DFT results

## Ba₂AuSi (space group Cmcm, No. 63)
DFT-r2SCAN results
interband ε2 at 3 eV: 6.8
interband ε2 at 5 eV: 6.0

## Y₂NiIn₈ (space group P4/mmm, No. 123)
DFT-r2SCAN results
interband ε2 at 0.5 eV: 68
interband ε2 at 0.75 eV: 52
interband ε2 at 1 eV: 38
interband ε2 at 1.25 eV: 34
interband ε2 at 1.5 eV: 34
interband ε2 at 2 eV: 31

## BaYPd₂As₂ (space group P3̄m1, No. 164)
DFT-r2SCAN results
interband ε2 at 0.5 eV: 20
interband ε2 at 0.75 eV: 17
interband ε2 at 1 eV: 4.1
interband ε2 at 1.25 eV: 4.9
interband ε2 at 1.5 eV: 9.0
interband ε2 at 2 eV: 16

## YSnBi₂ (space group P4/mmm, No. 123)
r2SCAN+rVV10 results
interband ε2 at 0.5 eV: 68
interband ε2 at 0.75 eV: 47
interband ε2 at 1 eV: 31
interband ε2 at 1.25 eV: 24
interband ε2 at 1.5 eV: 23
interband ε2 at 2 eV: 19

## Sc5TiIr6 (space group Immm)
DFT-r2SCAN results
interband ε2 at 3 eV: 12
interband ε2 at 5 eV: 17

## YAg₂Sn₂ (space group I4/mmm, No. 139)
DFT-r2SCAN results
interband ε2 at 0.5 eV: 29
interband ε2 at 0.75 eV: 43
interband ε2 at 1 eV: 40
interband ε2 at 1.25 eV: 28
interband ε2 at 1.5 eV: 22
interband ε2 at 2 eV: 17

## YAu2Al (space group P63/mmc)
DFT-r2SCAN results
interband ε2 at 3 eV: 10
interband ε2 at 5 eV: 7.7

## Zr₆Pd₇Al₁₆ (space group Fm3̄m, No. 225)
DFT-r2SCAN results
interband ε2 at 3 eV: 15
interband ε2 at 5 eV: 11